DFT results

Compound, Symmetry, Functional, Remark, Enthalpy of mixing ΔH_mix from the C2/m end members TaNb₃O₈ and TaV₃O₈ [meV atom⁻¹]
tantalum niobium vanadium oxide TaNbV₂O₈, P1̄, CHGNet 0.3.0 (machine-learned potential), doubtful: the cell and its end members may not have kept one structure, -103.2